First-principles data

HSE06 hybrid DFT gives a neutral C-on-Si antisite defect (site 2 of 2) in NbSi₄C₅ (#119) (50-atom supercell, referenced to the pure elements) (remark: doubtful: it includes the strain energy of another functional's geometry) a formation enthalpy of 3.4 eV. r2SCAN meta-GGA gives a neutral Pt-site vacancy (next to 4 Nb and 8 Pt) in NbPt₅Pd₂ (#139) (32-atom supercell, referenced to the pure elements) a formation enthalpy of 1.1 eV. GGA-PBEsol predicts that a neutral Pb-site vacancy in Pb₂CdS₃ (#71) (30-atom supercell, referenced to the pure elements) has a formation enthalpy of 2.0 eV. GGA-PBEsol predicts that a neutral Se-on-Te antisite defect (next to 3 Cd and 1 Mg) in MgCd₄Se₂Te₃ (#8) (30-atom supercell, referenced to the pure elements) has a formation enthalpy of -0.4 eV. mBEEF predicts that a neutral O interstitial defect in Al₈As₇Sb (#8) (48-atom supercell, referenced to the pure elements) (remark: doubtful: it includes the strain energy of another functional's geometry) has a formation enthalpy of -1.8 eV. r2SCAN meta-GGA predicts that a neutral In-on-As antisite (site 2 of 3) in InGa7P5As3 (Cm) (32-atom cell, from the pure elements) (remark: doubtful) has a formation enthalpy of 2.5 eV. r2SCAN meta-GGA predicts that a neutral Sb-site vacancy (site 3 of 3) in Ga₆AlAs₄Sb₃ (#8) (42-atom supercell, referenced to the pure elements) (remark: doubtful: it includes the strain energy of another functional's geometry) has a formation enthalpy of 2.8 eV. r2SCAN meta-GGA predicts that a neutral N interstitial defect in vanadium aluminum carbide MAX phase (#194) (32-atom supercell, referenced to the pure elements) (remark: doubtful: two programs disagree under PBEsol) has a formation enthalpy of -0.7 eV. PET-OMat-S (machine-learned potential) predicts that a neutral N interstitial defect in NbRhCo₄ (#216) (24-atom supercell, referenced to the pure elements) has a formation enthalpy of 0.9 eV. PET-MAD-S 1.6 (machine-learned potential) gives a neutral Si-site vacancy (next to 2 Si) in Y₃Si₄ (#63) (28-atom cell, Si-rich growth conditions) a formation enthalpy of 1.9 eV. HSE06 hybrid DFT predicts that a neutral Te interstitial in Cd₂Zn₂Se₃Te (#6) (32-atom supercell, referenced to the pure elements) (remark: doubtful: it includes the strain energy of another functional's geometry) has a formation enthalpy of 2.1 eV. r2SCAN meta-GGA gives a neutral Nb-on-Ti antisite in Ti2Nb2C3 (P-1) (28-atom cell, from the pure elements) a formation enthalpy of 0.4 eV.